We ran PBEsol on C54-titanium disilicide (uniaxially strained by -2.4% along [100]) (remark: without LO-TO splitting) and found that its top zone-centre optical mode is 446 cm⁻¹.
We ran HSEsol on NbCu2 [I4/mmm] (remark: without LO-TO splitting) and found that its top zone-centre optical mode is 226 cm⁻¹.
We ran HSE06 on ordered Zn0.5Cd0.5O [P4/mmm] (uniaxially strained by +2.4% along [001]) (remark: without LO-TO splitting) and found that its top zone-centre optical mode is 442 cm⁻¹.
We ran r2SCAN on Sr2ScAgF8 [I4/mmm] (remark: without LO-TO splitting) and found that its top zone-centre optical mode is 435 cm⁻¹.